Calculated properties

Q: What does DFT-r2SCAN give for KSnCl<sub>3</sub> in Pnma?
A: The density is 3.07 g/cc, the decomposition energy (negative if stable) is 8 meV atom⁻¹ and the cohesive energy per atom is 3.20 eV per atom.

Task: estimate the rev-vdW-DF2 result for Ti<sub>3</sub>As<sub>2</sub>Te<sub>2</sub> in R-3m.
Answer: net magnetization 0.00 μ_B/atom

Task: estimate the DFT-r2SCAN result for Rb<sub>4</sub>CoO<sub>2</sub>F<sub>3</sub> in P4/nmm.
Answer: heat of formation -2.28 eV per atom

Q: What does DFT-PBE give for NaNbN2 in R-3m?
A: The mean atomic volume is 12.1 A^3/atom.

Q: What does DFT-HSE06 give for Tl<sub>2</sub>MgSnTe<sub>4</sub> in I-42m?
A: The net magnetization is 0.00 μ_B/atom.

Q: What does r2SCAN+U give for RbFe2O4 in P6322?
A: The mean atomic volume is 17.3 A^3/atom.

Q: What does DFT-r2SCAN give for ThC<sub>6</sub> in R-3m?
A: The heat of formation is -0.02 eV per atom.

Task: estimate the DFT-PBE result for PdPt<sub>4</sub>Ga<sub>2</sub>Al in Pbam.
Answer: density 14.47 g/cc, decomposition energy (negative if stable) 16 meV atom⁻¹, cohesive energy per atom 5.00 eV per atom and density of states at the Fermi energy 0.37 per eV per atom

Task: estimate the DFT-PBE result for antiperovskite Mg<sub>3</sub>SbN.
Answer: bulk modulus 78 GPa

Task: estimate the DFT-r2SCAN result for CdIn<sub>2</sub>Se<sub>4</sub> in I-42m.
Answer: mean atomic volume 29.2 A^3/atom

Task: estimate the DFT-HSE06 result for UNCl in R-3m.
Answer: calculated band gap E<sub>g</sub> 1.29 eV

Task: estimate the DFT-r2SCAN result for Ti<sub>4</sub>Re<sub>3</sub>Cu in P4/mmm.
Answer: shear modulus μ 66 GPa and tensile modulus 179 GPa

Q: What does HSE06+D3 give for BaSnF4 in P4/nmm?
A: The heat of formation is -3.24 eV per atom.

Q: What does rev-vdW-DF2 give for GeAsF<sub>7</sub> in R3m?
A: The heat of formation is -2.28 eV per atom.

Q: What does r2SCAN+U give for Co3F8 in C2/m?
A: The mean atomic volume is 12.2 A^3/atom.

Q: What does DFT-r2SCAN give for SrCa<sub>2</sub>SnO in P4/mmm?
A: The shear modulus μ is 46.1 GPa and the tensile modulus is 109 GPa.

Q: What does DFT-HSE06 give for Ba2ScHO3 in I4mm?
A: The calculated lowest direct bandgap is 5.12 eV.

Task: estimate the DFT-PBEsol result for Pr<sub>2</sub>InSb<sub>4</sub> in P-4m2.
Answer: mean atomic volume 29.2 A^3/atom

Task: estimate the DFT-r2SCAN result for Cs5Nb2Sn10 in Amm2.
Answer: calculated band gap E<sub>g</sub> 0.00 eV

Task: estimate the DFT-r2SCAN result for Pd2Tl in Pnma.
Answer: net magnetization 0.00 μ_B/atom

Task: estimate the DFT-r2SCAN result for monoclinic IrLi₄O₆Zn in C2, No. 5.
Answer: heat of formation -1.66 eV per atom

Q: What does r2SCAN+U give for Li<sub>2</sub>VF<sub>5</sub> in C2/c?
A: The net magnetization is 0.00 μ_B/atom.

Q: What does DFT-r2SCAN give for ZnMn<sub>2</sub>O<sub>3</sub> in P-4m2?
A: The heat of formation is -1.81 eV per atom.

Task: estimate the r2SCAN+U result for NiMnTeO6 in P42nm.
Answer: max. atomic moment 2.75 μ_B, saturation magnetic polarisation J<sub>s</sub> 0.63 T and energy by which FM order is favored over the best competing order 11.5 meV per magnetic atom